At the DFT-PBEsol level, Ru substituting for Rh in Fe5RhPt2 (I4/mmm) (1 in 4) shows a density of electronic states g(E) within roughly 0.4 eV on either side of the Fermi level of 1.196 states/eV per atom, a spin polarisation in the vicinity of the Fermi level of -13.75 %, a total magnetization of the cell of 54.82 Bohr magnetons and a maximum site-projected spin moment of 2.773 Bohr magnetons.
According to DFT (r2SCAN), the (11-20) surface of Cu7Al (R-3m) (6.4 Å film) has a mean nearest-neighbour distance of 2.448 angstrom, a film thickness (nucleus to nucleus) of 5.723 angstrom and a minimum interatomic distance of 2.411 angstrom.
According to DFT (r2SCAN), a neutral Hf vacancy (15-fold site) in Hf5Pt3 (I4/mcm) (32-atom cell) has a mean outward displacement of first-shell atoms from the defect site of -0.029 angstrom and a largest atomic shift in the host crystal of 0.604 angstrom.
According to DFT-PBEsol, a neutral aluminum monovacancy (site 1 of 5) in monoclinic ordered AlP0.8As0.2 (Cm) (50-atom host supercell) (remark: doubtful: the moment doesn't fit the electron count, so bands are partly filled on this k-mesh) has a total magnetization of the cell of 0.507 Bohr magnetons and a maximum site-projected spin moment of 0.127 Bohr magnetons.
At the hybrid DFT (HSE06) level, monoclinic CsAlSe2 (C2/c) shows a minimum interatomic distance of 2.391 angstrom.
According to DFT-PBEsol, Mg3CdTi4N8 (P1) (remark: doubtful: the cell and its end members may not have kept one structure) has an E_mix (ref. CdTiN2 and MgTiN2, both Pna21) of 38.71 meV per atom.
According to DFT-PBEsol, Li4Sr4BiSb3 (I4mm) has a volume of 27.3 A^3/atom.
According to PET-MAD-S 1.6+D3(BJ) (machine-learned potential), KClF2 (R-3m) has a volume of 22.6 A^3/atom.